| Crystal | Space group | System | Functional | Result |
|---|---|---|---|---|
| ordered Hf0.5Zr0.5O2 | No. 7 | vacancy-Al pair (VO–AlZr), ordered alloy | PBE0 | ε(2+/1+) − E_v 1.08 eV; ε(1+/0) − E_v 4.49 eV; ε(0/1-) − E_v 4.74 eV; ε(1-/3-) − E_v 5.94 eV |
| alpha-quartz GeO2 | No. 152 | Hf-Al pair (HfGe–AlGe) | PBE0 | ε(0/1-) − E_v 2.09 eV |